DFT results

When F_O in a-Al<sub>2</sub>O<sub>3</sub> between platinum electrodes with (111) surfaces (2.5 Å from the outermost atomic plane of the electrode at interface 1, coordinated by 2 Al and 1 Pt, 9.9×10¹³ cm⁻²) is calculated with HSE06 (remark: one site in one model; run without spin; only its sign was checked against measurements), the shift of the electron barrier (positive if the effective work function rises) is -0.16 eV. We ran r2SCAN+rVV10 on Y-substituted Al<sub>0.83</sub>Sc<sub>0.17</sub>N in the layered hexagonal phase, kept flat, with Y at 2.08% cation-site occupancy (fully relaxed, single Al<sub>39</sub>Sc<sub>8</sub>YN<sub>48</sub> SQS) (remark: not checked against measurements) and found that its lattice constant a is 3.376 Å and its lattice constant c is 4.233 Å. We ran PBEsol + Landauer transport on the hcp Ru(0001) / one sheet of 2H-MoS2 / hcp Ru(0001) junction (listed from the bottom up, matched at 4:3:4 surface cells, strained by up to 1%, each crystal's close-packed rows turned from the last one's by 30° then 30°, taking the sheet's zigzag rows) (remark: the same calculation in r2SCAN missed its lab check on sharp joins of pure metals; an idealized interface) and found that its specific resistance is 1.88 fΩ m², its mean electron reflection probability is 75.9 % and its Landauer conductance per area is 0.4038 ×10¹⁵ S/m². When an ordered monolayer of the alcohol C10H5F17O (R-OH → RO* + H*, R = 1H,1H,2H,2H-perfluorodecyl, H* on a surface anion) on bare Cu<sub>2</sub>O(111) surface (3.23 molecules/nm², 1 per cell) is calculated with r2SCAN+rVV10 on rev-vdW-DF2 geometries (remark: not checked against measurements; a non-stoichiometric surface may be more stable; protons moved, so the layer isn't quite the equation's product; includes a rearrangement of the surface), the reaction energy per molecule (from the uncoated surface and the gas, negative if favourable) is -2.17 eV. We ran LAK on r2SCAN geometries on an O atom (bonded to 1 In and 2 Ga at 1.83 to 2.08 Å) in reduced-density amorphous InGaZnO<sub>4</sub> (ρ = 5.53 g cm⁻³) (non-defective cell, melt-quench realization 8) (remark: such values missed their lab check; a learned potential made the glass) and found that its quadrupole coupling C_Q of ¹⁷O is 4.34 MHz. We ran ωB97M-V/C-PCM//B3LYP-D4 with no outer waters on the reaction of [Zn(H<sub>2</sub>O)<sub>6</sub>]²⁺ with H<sub>2</sub>PO<sub>4</sub>⁻ in water to give [Zn(H<sub>2</sub>PO<sub>4</sub>)(H<sub>2</sub>O)<sub>5</sub>]⁺ and H<sub>2</sub>O (ligand, in any protonation state: phosphate) (remark: the same calculation in ωB97M-V/SMD missed its lab check) and found that its log10 of the binding constant at 25 °C is 8.4. We ran ωB97M-V/SMD//B3LYP-D4 on H<sub>2</sub>SO<sub>4</sub>-promoted Si–N hydrolysis of the silicon nitride model cluster Si(NHSiH<sub>3</sub>)<sub>3</sub>-NH<sub>2</sub> in water (microsolvated by 3 additional H2O, c(preassociated etchant) = 1 mol/L, associative path) (remark: this method missed its lab check; in ωB97M-V/SMD it lies below a neighboring minimum, so is no barrier from that side) and found that its Gibbs energy of the third transition state relative to the separated reactants (H transfer, 25 °C) is -12.4 kJ/mol. We ran HSE06-D3//r2SCAN+rVV10 on AsH3 adsorbed on hydroxylated α-Al2O3(0001), with 15.3 bridging OH per nm² (coverage 0.73 per nm², intact) (remark: not checked against measurements) and found that its adsorption energy (negative if bound) is -0.40 eV. We ran r²SCAN on an O vacancy near the interface of amorphous Al2O3 on amorphous In3GaZn2O8 (5.4 Å into the amorphous In3GaZn2O8 from interface 1, at a site bonded to 3 In + 1 Zn) (remark: one site in one model; a nearby site is lower; a lower state of another sort isn't counted; not converged with the cell's size; a charge may be bound only by the small cell; a lower structure may be missing; the same calculation in HSE06 missed its lab check) and found that its effective correlation energy U (charge +1) is 0.03 eV. We ran r2SCAN+rVV10//rev-vdW-DF2 on the reaction ZrCpCl* → ZrCl* + (Cp)* on Si-terminated ZrSi2(021) (axes c < a < b) (remark: the same calculation in rev-vdW-DF2 missed its lab check; DFT didn't follow the whole path) and found that its activation barrier from the adsorbed reactant is 1.87 eV. When the gas-phase dissociation Mo(CO)4(N2) → Mo(CO)3(N2) + CO is calculated with B2GP-PLYP-D3(BJ)//ωB97X-D3(BJ) (remark: not checked against measurements), the bond dissociation energy at 0 K is 1.65 eV. When a vacancy–aluminum defect pair (V<sub>O</sub>–Al<sub>Zr</sub>) in HZO (HfZrO<sub>4</sub>) (Pc) (ordered alloy, ground-state structure in each charge state) is calculated with r²SCAN (remark: not checked against measurements), the relaxation volume (charge 0) is -7.6 Å³. We ran r²SCAN on tetragonal (P42/nmc) ZrO2 with Ce on 6.25% of the cation sites (clamped to the polar phase's (111) plane at -1% biaxial strain, in its own lowest orientation, one quasi-random Zr30Ce2O64 cell) (remark: not checked against measurements) and found that its shortest edge of the pseudocubic cell is 5.103 Å, its middle edge of the pseudocubic cell is 5.108 Å and its longest edge of the pseudocubic cell is 5.246 Å. When a free-standing (110) film of 4 cation layers cut from rutile (P42/mnm) TiO2 (at -2% biaxial strain, bare) is calculated with r2SCAN+rVV10 (remark: not checked against measurements; the k-mesh can miss a band edge), the electron affinity (from the bulk band edge, mean of both faces) is 5.43 eV. We ran RPBE//rev-vdW-DF2 on the reaction AlH2* + CuI* → AlH2I* + Cu* on Cu(111) (remark: this method puts whole depositions too far uphill) and found that its reaction energy (each species adsorbed separately) is -0.02 eV. We ran r²SCAN on polar Pca2₁ ZrO<sub>2</sub> containing Ba on 9.38% of cation sites together with compensating O-site vacancies on 4.69% of O sites (fully relaxed, single Zr<sub>29</sub>Ba<sub>3</sub>O<sub>61</sub> SQS) (remark: not checked against measurements; the polar phase is strongly distorted) and found that its Hill bulk modulus is 163 GPa and its Hill shear modulus is 68 GPa.